Computed values

- tetragonal Ba2NiPdO5 (P4/nmm, no. 129): r2SCAN+U density 6.60 g/cm³, energy above competing phases 170 meV/atom, states at Fermi level 0.35 per eV per atom
- Ti2CrGa5 (P4/mmm): r2SCAN density 6.86 g/cm³, energy above competing phases 43 meV/atom, cohesive energy 3.73 eV/atom, states at Fermi level 0.46 per eV per atom
- orthorhombic YAl3N4 (Cmc21, no. 36): r2SCAN density 4.14 g/cm³, energy above competing phases 123 meV/atom, cohesive energy 5.85 eV/atom
- orthorhombic HfTi2C3 (Immm, no. 71): r2SCAN density 7.83 g/cm³, energy above competing phases 49 meV/atom, cohesive energy 7.40 eV/atom, states at Fermi level 0.13 per eV per atom
- tetragonal Fr2SrCdAt6 (I4/m, no. 87): r2SCAN+rVV10 density 6.44 g/cm³, energy above competing phases 39 meV/atom
- orthorhombic Ba2MnF7 (Immm, no. 71): r2SCAN+U density 4.33 g/cm³, energy above competing phases 138 meV/atom
- rhombohedral La2ZrO5 (R-3m, no. 166): r2SCAN density 6.71 g/cm³, energy above competing phases 303 meV/atom, cohesive energy 6.93 eV/atom
- orthorhombic Sr4Mo4O11 (Pba2, no. 32): r2SCAN density 5.27 g/cm³, cohesive energy 5.46 eV/atom
- Mg2WSe5 (P1): r2SCAN+rVV10 density 5.92 g/cm³, energy above competing phases 59 meV/atom, cohesive energy 4.11 eV/atom
- tetragonal CaHgTe2 (P-421m, no. 113): r2SCAN+rVV10 density 6.60 g/cm³, cohesive energy 2.95 eV/atom
- monoclinic BiIn2Se5 (C2/m, no. 12), non-spin-polarized: r2SCAN+rVV10 density 6.57 g/cm³, cohesive energy 3.21 eV/atom
- hexagonal zirconium difluoride (ZrF2) (P63/mmc, no. 194): r2SCAN+rVV10 density 5.29 g/cm³, energy above competing phases 239 meV/atom, cohesive energy 5.75 eV/atom